{"compound": "Sc4C2PI", "space_group": "R-3m", "method": "r²SCAN+rVV10", "volume per atom [Å³/atom]": 17.3}
{"compound": "PrIr4B4", "space_group": "P42/n", "method": "r2SCAN", "volume per atom [Å³/atom]": 13.0}
{"compound": "fluorite-type niobium dihydride", "space_group": "Fm-3m", "system": "(111)-oriented surface", "method": "PBE", "surface energy [J m-2]": 1.14}
{"compound": "Sn incorporated in Si(001) at ε = +4% under Br exposure with Δμ(Br) = −0.4 eV", "method": "r2SCAN", "surface formation energy [J m-2]": 0.692, "clearing potential Δμ_clear [eV]": -1.12, "distance from a phase boundary [eV]": 0.67, "ΔE (segregation) [eV]": -0.156}
{"compound": "zinc-doped GaAs with a dopant concentration of 10^20.2 cm⁻³, annealed at 500 °C after growth at 1000 °C, an anion share of 0.8 and a hydrogen partial pressure of 10^−2 bar", "method": "VASP (PBEsol)", "log₁₀ of the hole density in cm⁻³": 20.20, "acceptor depth [eV]": 0.0212, "log10 of the compensating charge density in e/cm³": 17.21, "dopant supersaturation [eV]": -0.511}
{"compound": "Pb2LaF7", "space_group": "Imm2", "method": "r2SCAN", "net magnetic moment μ [μ_B/atom]": 0.00}
{"compound": "LaAuAl3", "space_group": "I4mm", "system": "(112) surface", "method": "PBE", "surface energy [J m-2]": 1.11}
{"compound": "CaCu5", "space_group": "P6/mmm", "method": "r2SCAN", "net magnetic moment μ [μ_B/atom]": 0.00}
{"compound": "KBa2VO5", "space_group": "I4/mcm", "method": "r2SCAN", "formation energy [eV atom⁻¹]": -2.79}
{"compound": "ZrPtAu", "space_group": "Cmcm", "method": "r²SCAN+rVV10", "formation energy [eV atom⁻¹]": -0.97}
{"compound": "Rb3MoO4(OH)", "space_group": "C2", "method": "r2SCAN", "computed band-gap energy [eV]": 3.55}
{"compound": "aluminium arsenate (AlAsO4)", "space_group": "Cmmm", "method": "r2SCAN", "net magnetic moment μ [μ_B/atom]": 0.00}
{"compound": "YBi(PO4)2", "space_group": "I-4m2", "method": "r2SCAN", "STH binding energy [eV]": 0.34, "self-trapped hole level depth [eV]": 1.41}
{"compound": "Zr2Co2PbBi", "space_group": "P-4m2", "method": "r2SCAN", "maximum on-site magnetic moment [Bohr magnetons]": 0.75, "saturation magnetisation μ_0M_s [T]": 0.00, "absolute value of the spin polarization at EF [%]": 0.0, "energy of the lowest non-ferromagnetic order relative to the ferromagnetic state [meV per magnetic atom]": -14}
{"compound": "lithium metaborate (LiBO2)", "space_group": "I-42d", "method": "r2SCAN", "STH binding energy [eV]": 0.90, "self-trapped hole level depth [eV]": 2.57}
{"compound": "HO–Si–CH2–Si(NH)–NH2 surface dimer under −1% strain", "method": "VASP (PBE, initial state)", "O 1s core-level shift [eV]": -0.59, "Si 2p XPS shift of the right-hand atom [eV]": 0.33}